r²SCAN+D3(BJ) predicts that AuSI (P-1) has a highest zone-centre vibration of the computed cell of 399.8 cm⁻¹.